[HSE06] •N≡Ga3 dangling bond with an added F, near the interface of Al2O3 on GaN(0001), 1.3 Å into the GaN from interface 2, the N face, (000-1), of GaN against Al2O3 (remark: one site in one model; the site was built around H, so may be tight; a lower structure may be missing; the passivant doesn't stay bonded at the defect; the defect moves or rebonds away from this site; its depth differs with its charge; not checked against measurements): fluorine binding energy (> 0 if bound) relative to the interstitial 5.1 Å within GaN, EF at the CBM of GaN = 1.83 eV